Calculated properties

Crystal  System  Theory  Remark  Result
half-Heusler BiPtY  neutral bismuth monovacancy, 24-atom supercell, referenced to the pure elements  DFT-LDA  doubtful: it includes the strain energy of another functional's geometry  defect formation energy 3.69 eV
S3SeTaW  bromine-on-selenium substitution in a sheet, 25% Br-doped  DFT-LDA  -  density of states within about 0.4 eV of the Fermi level 0.388 states/eV per atom